When RhPd3Au5 in Imm2 is calculated with r²SCAN, the density of states within about 0.4 eV of the Fermi energy is 0.910 states/eV per atom.

We ran PBEsol on a neutral H interstitial (H$_\text{i}$) in AcMoGeO$_{6}$ in P312 (27 atoms per supercell) and found that its greatest distance moved by any host atom is 0.416 Å.

When a neutral Pt-site vacancy (V$_\text{Pt}$) in Pt$_{2}$Pd$_{8}$Sn in P$\bar{1}$ (33 atoms per supercell) is calculated with SOGGA11, the density of states within about 0.4 eV of the Fermi energy is 1.188 states/eV per atom.

We ran r²SCAN+D3(BJ) on a 2D form of SiSSe in P2$_{1}$/c (3L) and found that its calculated minimum direct band gap is 3.271 eV.

When a (010)-oriented HgGeSe surface in P2$_{1}$/m (4.0 Å thick film) is calculated with r²SCAN, the ionization potential is 5.13 eV.

When WP (tungsten monophosphide) in P$\bar{6}$m2 is calculated with PBEsol, the density of states within about 0.4 eV of the Fermi energy is 0.394 states/eV per atom.

We ran HSE06 on Cd$_{4}$HgS$_{3}$Te$_{2}$ in Cm and found that its formation enthalpy is -0.61 eV atom⁻¹.

We ran PBEsol on a (10$\bar{1}$0)-oriented hexagonal zirconium(II) oxide surface (7.6 Å thick film) and found that its electron work function is 3.49 eV.

When the (0001) surface of Ta (elemental tantalum) in P6$_{3}$/mmc (13.7 Å thick film) is calculated with rev-vdW-DF2, the electron work function is 3.48 eV. Measurements on Ta (bcc (A2), Im-3m) find a work function of 4.25 eV (thermionic emission).

When a Bi atom occupying a Te lattice site (Bi$_\text{Te}$) in Fr$_{2}$ZnTe$_{2}$ in C2/c (1 of 12 replaced) is calculated with N12, the total spin magnetic moment of the cell is 1.003 μ_B and the maximum local spin moment is 0.297 μ_B.

When a neutral Ga-site vacancy (V$_\text{Ga}$) (14-fold site) in Co$_{5}$Ga$_{3}$ in Cmmm (32 atoms per supercell) is calculated with BEEF-vdW, the density of states within about 0.4 eV of the Fermi energy is 1.048 states/eV per atom, the degree of spin polarisation around E$_{F}$ is -47.29 %, the total spin magnetic moment of the cell is 18.83 μ_B and the maximum local spin moment is 1.855 μ_B.

We ran HSE12s on a (11$\bar{2}$0)-oriented Cr$_{3}$N surface in P6$_{3}$22 (4.6 Å thick film) and found that its electron work function is 4.20 eV.

When a (001)-oriented Ag$_{4}$ZnIn$_{2}$ surface in C2/m (14.6 Å thick film) is calculated with HSE12s (remark: doubtful: it includes the strain energy of another functional's geometry), the surface energy σ is 0.54 J m-2.

We ran LDA on a (110)-oriented IrNi$_{3}$ surface in P4/mmm (11.0 Å thick film) and found that its electron work function is 5.48 eV.

We ran r²SCAN on an Al atom occupying a Fe lattice site (Al$_\text{Fe}$) (site 2 of 3) in Fe$_{5}$Pt$_{4}$Ni$_{7}$ in Pmmm (10% Al doping) and found that its cell parameter a is 3.661 Å, its unit-cell parameter b is 3.656 Å, its cell parameter along the c axis is 14.80 Å, its average bond length at the dopant site (12 nearest neighbors) is 2.624 Å and its relative change in mean atomic volume is 0.124 %.

When a (311)-oriented film of PtAl$_{2}$ (platinum dialuminide) (around 7 Å in thickness) is calculated with r²SCAN, the electron work function is 4.53 eV.

We ran HISS+SOC on a (100)-oriented La$_{2}$OSe$_{2}$ surface in Cmc2$_{1}$ (4.2 Å thick film) and found that its calculated band-gap energy is 3.88 eV.

We ran BEEF-vdW on an Au atom occupying an Ag lattice site (Au$_\text{Ag}$) in tetragonal silver gallium disulfide (1 of 8 replaced) (remark: doubtful: it includes the strain energy of another functional's geometry) and found that its substitutional energy is 0.72 eV.

We ran GAM on Rb$_{2}$NiH$_{4}$ in I4/mmm and found that its electron band mass is 0.69 mₑ.

When a (110)-oriented TaWMo$_{2}$ surface in P4/mmm (9.0 Å thick film) is calculated with PBEsol, the surface energy σ is 3.20 J m-2.

When P substituting for Sn in ZnSnSb2 in I-42d (1 in 8) is calculated with r²SCAN (remark: doubtful), the substitutional energy is 1.11 eV.

When a neutral Si-on-Ni antisite (Si$_\text{Ni}$) in Sr$_{2}$NiSi$_{3}$ in Pmm2 (24 atoms per supercell) is calculated with PBEsol, the density of states within about 0.4 eV of the Fermi energy is 0.443 states/eV per atom.

When a (100)-oriented film of LuFe$_{4}$Ge$_{2}$ (≈10 Å thick, Ge → Si substitution at the outermost Ge sites) is calculated with HSE06, the calculated band-gap energy is 0.00 eV.

We ran PBEsol+DMFT on a (110)-oriented film of MnAu$_{2}$Zn (around 9 Å in thickness) and found that its highest long-lived on-site d-electron moment in the paramagnetic (PM) phase is 3.859 μ_B and its largest instantaneous d-shell magnetic moment is 3.928 μ_B.

When a (100)-oriented Pd$_{8}$Au$_{3}$ surface in C2/m (8.5 Å thick film) is calculated with r²SCAN, the surface energy σ is 1.69 J m-2.

When NbRu2RhAl2 in P4mm is calculated with HSEsol, the density of states within about 0.4 eV of the Fermi energy is 0.319 states/eV per atom.

When NbS$_{2}$ (niobium(IV) sulfide) in R$\bar{3}$m is calculated with r²SCAN+D3(BJ), the V/N is 19.7 Å^3/atom.

We ran HSE06 on Mg$_{2}$Ta$_{2}$O$_{7}$ in P$\bar{1}$ and found that its V/N is 12.6 Å^3/atom.

When VMo in P4/nmm is calculated with PBEsol, the Debye temperature (elastic) is 441.3 K.

We ran LDA on a (010)-oriented LaCo$_{2}$Zn$_{5}$ surface in Immm (3.6 Å thick film) (remark: doubtful: it includes the strain energy of another functional's geometry) and found that its surface energy σ is 1.47 J m-2.

We ran LDA on a 2D form of Fe$_{2}$Ga$_{2}$S$_{5}$ in P6$_{3}$/mmc (layer number N = 1) (remark: not the ground state) and found that its degree of spin polarisation around E$_{F}$ is -65.88 % and its maximum local spin moment is 3.148 μ_B.

When ordered TlBr$_{0.8}$I$_{0.2}$ in I4/mmm is calculated with r²SCAN, the electron band mass is 0.35 mₑ.